Calculated properties

Within DFT (LDA), wurtzite GaP is found to have a harmonic average of the effective mass of holes over crystal directions of 0.221 m_0. Measurements on GaP (F-43m) find a hole mass of 0.6 m_e (single value).
MgLaLuO₄ (I4mm) was studied in vdW-DF-C09 (remark: doubtful), where its harmonic average of the effective mass of holes over crystal directions equals 2.622 m_0.
Within TPSS, Pb₂HfTiO₆ (P4mm) is found to have a harmonic average of the effective mass of holes over crystal directions of 0.508 m_0.
GeSi₂O₆ (C222) (pressure: 12 GPa) was studied in PBE+D3(BJ) (remark: doubtful), where its harmonic average of the effective mass of holes over crystal directions equals 2.087 m_0.
Within DFT (r2SCAN), In2Ga3P5 (C2) is found to have a harmonic average of the effective mass of holes over crystal directions of 0.214 m_0.
Within GLLB-SC, KInTe₂ (I4/mcm) (biaxially strained by +4.5% in the (110) plane) is found to have a harmonic average of the effective mass of holes over crystal directions of 0.782 m_0.
CaFCl (P6₃/mmc) (ε_[11̄00] = +1.5%, uniaxial) was studied in DFT-PBE, where its harmonic average of the effective mass of holes over crystal directions equals 1.407 m_0, its E(ε) − E(0) equals 0.478 meV/atom and its longitudinal stress in uniaxial tension (+) or compression (−) equals 0.528 GPa.
Cs2LiGaH4F2 (C2/m) (-2% uniaxial strain along [001]) was studied in DFT (LDA) (remark: doubtful), where its harmonic average of the effective mass of holes over crystal directions equals 0.698 m_0.
CuHFCl (R3m) was studied in DFT (LDA) (remark: doubtful), where its harmonic average of the effective mass of holes over crystal directions equals 0.797 m_0.
Within DFT (r2SCAN), ZrSiC₂ (P3m1) is found to have a harmonic average of the effective mass of holes over crystal directions of 0.808 m_0.
Within DFT-PBE, InGa₃Al₂N₆ (Cm) (ε_[010] = -1%, uniaxial) (remark: doubtful) is found to have a harmonic average of the effective mass of holes over crystal directions of 0.561 m_0.
Ge₂SSe (Pmn2₁) (biaxially strained by +3% in the (010) plane) was studied in rev-vdW-DF2 (remark: doubtful), where its harmonic average of the effective mass of holes over crystal directions equals 0.760 m_0.
gamma-GaSe (R3m) (-1.2% biaxial strain in the (0001) plane) was studied in DFT (LDA), where its harmonic average of the effective mass of holes over crystal directions equals 0.223 m_0, its E(ε) − E(0) equals 2.932 meV/atom and its mean biaxial stress (tension positive) equals -1.541 GPa. As measured, GaSe (phase not stated) has a hole mass of 0.5 m_e (density-of-states, approximate value, p-type, Hall constant).
Within GFN1-xTB (tight binding), Zr3PtS8 (R-3m) is found to have a harmonic average of the effective mass of holes over crystal directions of 1.267 m_0.
Within DFT-PBEsol, YSc₂In₂N₅ (R3̄m) is found to have a harmonic average of the effective mass of holes over crystal directions of 0.413 m_0.
BaAuTeF (P4/nmm) was studied in DFT-PBEsol, where its harmonic average of the effective mass of holes over crystal directions equals 0.364 m_0.
BaSnS2 (P21/c) (-1% uniaxial strain along [010]) was studied in r2SCAN+rVV10, where its harmonic average of the effective mass of holes over crystal directions equals 0.501 m_0, its E(ε) − E(0) equals 0.443 meV/atom and its longitudinal stress in uniaxial tension (+) or compression (−) equals -0.488 GPa.
Within PBE+D3(BJ), WMoS₃Se (Cm) is found to have a harmonic average of the effective mass of holes over crystal directions of 0.752 m_0.
Within DFT (LDA), Pb2CdI6 (P3m1) is found to have a harmonic average of the effective mass of holes over crystal directions of 0.783 m_0.
GeSiS₄ (I4̄) was studied in LAK, where its harmonic average of the effective mass of holes over crystal directions equals 1.361 m_0.
GeTi₃O₈ (P2/m) was studied in DFT-PBEsol, where its harmonic average of the effective mass of holes over crystal directions equals 1.973 m_0.
Within DFT (r2SCAN), cotunnite (PbCl2) (Pnma) (+4.5% biaxial strain in the (001) plane, other dimensions held) (remark: doubtful) is found to have a harmonic average of the effective mass of holes over crystal directions of 3.181 m_0.
Within GFN1-xTB (tight binding), B₆N₅P (R32) (pressure: 2 GPa) is found to have a harmonic average of the effective mass of holes over crystal directions of 0.690 m_0.
Sc₃C₂I (P3̄m1) was studied in PW91, where its harmonic average of the effective mass of holes over crystal directions equals 0.371 m_0.
Within DFT-PBE, an isolated sheet of W₂MoTe₂SSe₃ (under an in-plane biaxial strain of -1.5%) (remark: doubtful) is found to have a harmonic average of the effective mass of holes over crystal directions of 0.564 m_0.
LiAgF₄ (P2₁/c) (ε_[100] = +3%, uniaxial) was studied in PBE+D3(BJ) (remark: doubtful), where its harmonic average of the effective mass of holes over crystal directions equals 5.464 m_0.
Within revPBE, Ga7AlP8 (P3m1) (-1% biaxial strain in the (0001) plane) is found to have a harmonic average of the effective mass of holes over crystal directions of 0.263 m_0, an E(ε) − E(0) of 2.520 meV/atom and a mean biaxial stress (tension positive) of -1.870 GPa.
Within DFT (LDA), anti-Ruddlesden-Popper Sr₄P₂O is found to have a harmonic average of the effective mass of holes over crystal directions of 0.560 m_0.
Within DFT-PBEsol, tetragonal ZrO₂ (ε_[110] = +3%, uniaxial) (remark: doubtful) is found to have a harmonic average of the effective mass of holes over crystal directions of 1.367 m_0.
Within DFT-PBE, CaB₂PtO₆ (R3̄) is found to have a harmonic average of the effective mass of holes over crystal directions of 2.329 m_0.
ZrSn₄S₈Se₂ (P3m1) (biaxially strained by +1.5% in the (0001) plane) was studied in DFT (LDA), where its harmonic average of the effective mass of holes over crystal directions equals 0.554 m_0.
Ca2NH (P-6m2) (at 6 GPa) was studied in DFT (LDA), where its harmonic average of the effective mass of holes over crystal directions equals 1.262 m_0.